DFT results

| Crystal | System | Theory | Remark | Result |
|---|---|---|---|---|
| germanium (100) surface in the 2×1 reconstruction with one hydrogen atom bonded to each dimer atom | Hf atom (in C6H18HfN3; bonded to 3 N, and to Ge of the surface) of the adsorbed product of the step Ge-H* + Hf(NMe2)4 → Ge-Hf(NMe2)3* + HNMe2, coverage 0.78 per nm² | r2SCAN ΔSCF on r2SCAN+rVV10 geometries | not checked against measurements; the product may have lower forms; less sure for a transition metal in a compound | initial-state part of the Hf 4f7/2 shift (relative to Hf bonded to 4 N in gaseous Hf(NMe2)4) 1.33 eV |
| bare Si(100) slab with p(2×2) dimer buckling | Hf atom (in C9H24HfN3; bonded to 3 N, and to Si of the surface) of the adsorbed product of the step Hf(NEtMe)4 → Hf(NEtMe)3* + NEtMe*, coverage 0.85 per nm² | r2SCAN ΔSCF on r2SCAN+rVV10 geometries | not checked against measurements; the product may have lower forms; less sure for a transition metal in a compound | initial-state part of the Hf 4f7/2 shift (relative to Hf bonded to 4 N in gaseous Hf(NEtMe)4) 2.65 eV |
| zinc-blende ZnS(110), with one H2S for each top Zn, a third of them split into SH and H | Hf atom (in Cl3Hf; bonded to 3 Cl, and to 3 S of the surface) of the adsorbed product of the step S-H* + HfCl4 → S-HfCl3* + HCl, coverage 0.82 per nm² | r2SCAN ΔSCF on r2SCAN+rVV10 geometries | not checked against measurements; the surface is metastable, as it has a lower form; the product may have lower forms; less sure for a transition metal in a compound | ΔBE_initial(Hf 4f7/2) vs. Hf bonded to 4 Cl in HfCl₄(g) -0.68 eV |